tetragonal NbTiN2 [I41/amd], V_N^0, supercell size: 32 atoms, reference: pure elements | SevenNet-l3i5 (machine-learned potential) | formation energy 1.95 eV
monoclinic Si2CGe [Cm], V_Ge^0 (site 2 of 3), supercell size: 24 atoms, reference: pure elements | PET-OMat-S (machine-learned potential) | formation energy 0.48 eV
HfZr3O8 [P1], neutral Zr vacancy (site 3 of 3), 36-atom cell, from the pure elements | optB88-vdW (remark: doubtful: it includes the strain energy of another functional's geometry) | formation energy 16.83 eV
1T-PtSe2, Pt_i^0, (0001) biaxial strain ε = -1.5%, 27-atom cell, Pt-rich limit | MACE-MPA-0 (machine-learned potential) (remark: doubtful: it includes the strain energy of another functional's geometry) | formation energy 2.73 eV